Calculated properties

* SrSnS3 [Pnma], +4.5% uniaxial strain along [100]: GGA-PBEsol longest Sn–neighbour distance in the first coordination sphere 2.624 Å, mean lateral strain ε_lat -1.331 %
* CuSn4 [Ccce], under uniaxial strain of -1% in the [010] direction: GGA-PBEsol longest Sn–neighbour distance in the first coordination sphere 3.293 Å
* ordered Sn0.375Si0.625 [Cm], under uniaxial strain of -2.4% in the [100] direction: LDA longest Sn–neighbour distance in the first coordination sphere 2.712 Å, mean lateral strain ε_lat 0.528 %
* Rb2SnO2 [P212121]: GGA-PBE longest Sn–neighbour distance in the first coordination sphere 2.118 Å
* CaPtCdSn [Amm2], +1.5% isotropic strain within the (010) plane: GGA-PBEsol longest Sn–neighbour distance in the first coordination sphere 3.516 Å, strain along the (010) plane normal -1.363 %
* ordered Sn0.1Si0.4Ge0.5 [Cm], under uniaxial strain of -0.75% in the [010] direction: GGA-PBEsol longest Sn–neighbour distance in the first coordination sphere 2.622 Å
* Ba2SnTiO6 [Amm2]: GGA-PBEsol longest Sn–neighbour distance in the first coordination sphere 2.082 Å
* Pb5SnSe6 [P2/m], -0.8% isotropic strain within the (010) plane: r²SCAN longest Sn–neighbour distance in the first coordination sphere 3.036 Å
* Sn8STe7 [Pmmm], -3% biaxial strain in the (100) plane: GGA-PBEsol longest Sn–neighbour distance in the first coordination sphere 3.206 Å, strain along the (100) plane normal 2.211 %
* Sn3GeSi2N8 [Pm], -1.2% isotropic strain within the (001) plane: GGA-PBEsol longest Sn–neighbour distance in the first coordination sphere 2.103 Å, strain along the (001) plane normal 0.834 %
* Co3Au3Sn2 [Amm2], under uniaxial strain of -2% in the [100] direction: GGA-PBEsol longest Sn–neighbour distance in the first coordination sphere 2.913 Å
* Ba3Ti2SnO9 [Pmm2], under uniaxial strain of +0.8% in the [100] direction: GGA-PBE longest Sn–neighbour distance in the first coordination sphere 2.117 Å, mean lateral strain ε_lat -0.244 %
* H12CuSnN2O6 [P-1], +1.5% isotropic strain within the (100) plane: r2SCAN+D3(BJ) longest Sn–neighbour distance in the first coordination sphere 2.100 Å, strain along the (100) plane normal -0.689 %
* lead metastannate [Amm2], under uniaxial strain of -2% in the [001] direction: GGA-PBE longest Sn–neighbour distance in the first coordination sphere 2.116 Å, mean lateral strain ε_lat 0.483 %
* PdSn4 [Ccce]: r²SCAN longest Sn–neighbour distance in the first coordination sphere 2.810 Å
* Au10SnBi [C2], under uniaxial strain of -0.8% in the [100] direction: GGA-PBE longest Sn–neighbour distance in the first coordination sphere 3.018 Å, mean lateral strain ε_lat 0.382 %
* ordered FeSn0.25Ge1.75 [Amm2], -1% isotropic strain within the (100) plane: GGA-PBEsol longest Sn–neighbour distance in the first coordination sphere 3.127 Å, strain along the (100) plane normal 0.593 %
* SnSi5Ge5C [Pm], under uniaxial strain of -1% in the [100] direction: GGA-PBEsol longest Sn–neighbour distance in the first coordination sphere 2.217 Å, mean lateral strain ε_lat 0.240 %
* SnSi3CGe3 [Pm], +1% isotropic strain within the (001) plane: r²SCAN longest Sn–neighbour distance in the first coordination sphere 2.263 Å, strain along the (001) plane normal -0.427 %
* Ag5NiSn2 [Pmm2], +2.4% uniaxial strain along [001]: LDA longest Sn–neighbour distance in the first coordination sphere 3.087 Å, mean lateral strain ε_lat -0.814 %
* Ag2NiSn [Pm], +3.6% biaxial strain in the (001) plane: GGA-PBE longest Sn–neighbour distance in the first coordination sphere 3.411 Å, strain along the (001) plane normal -3.502 %
* CoAuSn8 [C222]: GGA-PBEsol longest Sn–neighbour distance in the first coordination sphere 3.208 Å
* β-SnS [Cmcm], -1.5% biaxial strain in the (100) plane: GGA-PBEsol longest Sn–neighbour distance in the first coordination sphere 2.858 Å
* SnSiGe2 [Pmm2]: r²SCAN longest Sn–neighbour distance in the first coordination sphere 2.610 Å
* orthorhombic dicalcium stannide: GGA-PBE longest Sn–neighbour distance in the first coordination sphere 3.696 Å
* SnMgO2 [P21/m], -1.5% isotropic strain within the (001) plane: GGA-PBEsol longest Sn–neighbour distance in the first coordination sphere 2.273 Å, strain along the (001) plane normal 0.964 %
* cotunnite-type stannous chloride, +1.5% isotropic strain within the (100) plane: rev-vdW-DF2 longest Sn–neighbour distance in the first coordination sphere 3.297 Å, strain along the (100) plane normal -1.206 %
* Ga2Al2SnO8 [C2/m], +1% uniaxial strain along [001]: GGA-PBE longest Sn–neighbour distance in the first coordination sphere 2.094 Å, mean lateral strain ε_lat -0.341 %
* Si4CSn3 [Pm], under uniaxial strain of +1% in the [010] direction: r²SCAN longest Sn–neighbour distance in the first coordination sphere 2.771 Å, mean lateral strain ε_lat -0.237 %
* SnGe2O6 [C2/c], +1% biaxial strain in the (001) plane: GGA-PBEsol longest Sn–neighbour distance in the first coordination sphere 2.160 Å, strain along the (001) plane normal -0.515 %
* ordered Sn0.3Ge0.4Si0.3 [Cm], -1.6% isotropic strain within the (100) plane: GGA-PBE longest Sn–neighbour distance in the first coordination sphere 2.667 Å, strain along the (100) plane normal 0.834 %
* Ag5CuSn2 [Pm], under uniaxial strain of -1% in the [100] direction: GGA-PBEsol longest Sn–neighbour distance in the first coordination sphere 3.039 Å, mean lateral strain ε_lat 0.376 %